Calculated properties

Cr2SiO4 (space group Fddd) (-1.5% axial strain in the [001] direction) was studied in SevenNet-l3i5 (machine-learned potential), where its E_strain equals 2.084 meV/atom and its uniaxial normal stress (compression negative) equals -3.857 GPa.
Within PW91, chromium nitride (Cr2N) (space group P-31m) (cell parameters taken from Ta2N) is found to have a magnetic moment of 0.8 Bohr magnetons per atom.
InBNAs (space group Cm) was studied in PBE+D3(BJ), where its D(E) averaged from about 0.2 eV below to about 0.2 eV above EF equals 0.390 states/eV per atom and its average Fermi velocity equals 4.885 10⁵ m/s.
AgTlSe2 (space group R-3m) was studied in vdW-DF-cx (remark: doubtful: it includes the strain energy of another functional's geometry), where its E_f equals -0.1 eV per atom.